Simulation summary

Within r²SCAN, ordered BeSe0.5S0.5 in P-4m2 is found to have a ΔHf of -1.07 eV/atom.
Al2 Ca3 Ge2 in Immm was studied in r²SCAN, where its ΔHf equals -0.61 eV/atom.
Within r²SCAN, Li2Ti2CoIrSi2 in I-42d is found to have a V/N of 12.4 A^3/atom.
Ga1 O4 Ru1 in P21/c was studied in r²SCAN, where its modulus of elasticity in shear equals 97 GPa and its Young's modulus of elasticity equals 256 GPa.
B4 Ni1 O7 in Ama2 was studied in r²SCAN+U, where its V/N equals 7.6 A^3/atom.
Be4 C1 N2 O2 Sc2 in I4/mmm (temperature: 300) was studied in Boltzmann equation in PET-MAD, on a structure that the potential relaxed and DFT didn't, where its MLIP-BTE ⟨κ_lat⟩ at room temperature equals 27.79 W m⁻¹ K⁻¹, its BTE-calculated κ_latt in the direction of easiest heat flow at room temperature (ML interatomic potential) equals 35.98 W m⁻¹ K⁻¹, its lowest principal lattice thermal conductivity (LTC) at room temperature from a phonon BTE calculation with a machine learning potential (MLP) equals 11.41 W m⁻¹ K⁻¹, its κph anisotropy ratio (max/min, 300 K, MLFF + BTE) equals 3.15, its κL,avg (300 K, isotopically pure, BTE, MLIP) equals 27.85 W m⁻¹ K⁻¹ and its phonon ⟨Γ/ω⟩ at room temperature (MLIP, BTE) equals 1.06 %.
Al1 Be2 Mg1 N3 in R3m was studied in HSE06, where its V/N equals 7.8 A^3/atom.
Within r²SCAN, Ca3 Ce3 La7 N13 in R3 is found to have a modulus of elasticity in shear of 52 GPa and a Young's modulus of elasticity of 137 GPa.
Within r²SCAN, B2 C1 La1 Pd2 in I4/mmm is found to have a V/N of 13.4 A^3/atom.
Within HSE06+D3, CaMg2Bi2 in R-3m is found to have a ΔHf of -0.59 eV/atom.
Cs2 Ir1 Na1 Pd3 Te6 in R-3m was studied in HSE06, where its computed energy band gap equals 1.18 eV.
Within r²SCAN, La1 Pt2 Si2 in I4/mmm is found to have a V/N of 18.4 A^3/atom.
Within MPB, on r²SCAN with the gap of HSE06, ordered Mg0.2Zn0.8Se in P3m1 is found to have a minimum pitch between two waveguides at 1310 nm of 1507 nm.
Within r²SCAN, ScTi2W2MoC6 in R3m is found to have a modulus of elasticity in shear of 206 GPa and a Young's modulus of elasticity of 505 GPa.
Within r²SCAN, static, by perturbation theory, Be1 Br3 Cs1 in R3m is found to have a static SHG coefficient d for parallel polarizations in the optimal direction of 1.19 pm/V and a zero-frequency second-order non-linear optical coefficient d of the powder of 0.80 pm/V.
Within r²SCAN+U, Cs1 Fe1 Mn2 O6 (0 0 1) in C2/m is found to have a γ_surf of 0.32 J/m2.
B1 Mo1 O3 in R-3c (temperature: 300) was studied in r²SCAN+U (remark: without scattering by spins), where its phonon thermal conductivity κph in the direction where it is highest, from the Boltzmann equation with r2SCAN+U at room temperature equals 39.14 W m⁻¹ K⁻¹, its r2SCAN+U BTE mean phonon thermal conductivity at room temperature neglecting phonon-isotope scattering equals 40.62 W m⁻¹ K⁻¹, its κL along a at room temperature (BTE, r2SCAN+U) equals 39.14 W m⁻¹ K⁻¹, its lattice contribution to the thermal conductivity along b at room temperature (Peierls–Boltzmann equation, r2SCAN with a Hubbard U correction) equals 39.14 W m⁻¹ K⁻¹ and its r²SCAN+U Boltzmann transport lattice thermal conductivity κ_lat along [001] at room temperature equals 34.44 W m⁻¹ K⁻¹.
Within r²SCAN, O4 Sb1 Sc1 in P2/c is found to have a modulus of elasticity in shear of 90 GPa and a Young's modulus of elasticity of 232 GPa.
Within r²SCAN, As2 Cu1 Lu1 Zn1 (11-20) in P3m1 is found to have a γ_surf of 0.92 J/m2.
Within r²SCAN, Ga2 Mg1 N4 Sn1 (1 0 2) in I-42m is found to have an ionization potential (IP) of 5.06 eV.
Within r²SCAN, Ca3 Pd1 in Pnma is found to have a ΔHf of -0.42 eV/atom.
Within r²SCAN+D4 with the gap of HSE06, with independent particles, Cu2 Li4 Te3 in P-3m1 is found to have an extinction coefficient k of the film at 193 nm of 2.34 and a refractive index n of the film at 193 nm of 2.36.
Within HSE06, Ge1 Mg1 Na2 Te4 in I-4 is found to have a computed energy band gap of 1.83 eV.
Within r²SCAN, As2 Au1 Cu1 Te2 in Cc is found to have a V/N of 25.2 A^3/atom.